First-principles data

A Cl atom (in Cl5W; bonded to W, and to Si of the surface; one of 2 alike) of reacted WCl6 (split into Cl5W (on Co and Si) and Cl (on Si)) on bare CoSi2(111), ending in a Si-Co-Si trilayer (coverage 0.91 per nm²) was studied in RPBE ΔSCF on r2SCAN+rVV10 geometries (remark: not checked against measurements; other products may be lower), where its core-level Cl 2p3/2 binding-energy shift (relative to Cl bonded to W in gaseous WCl6, after adding the adsorbate-free surface's work function) equals -1.56 eV.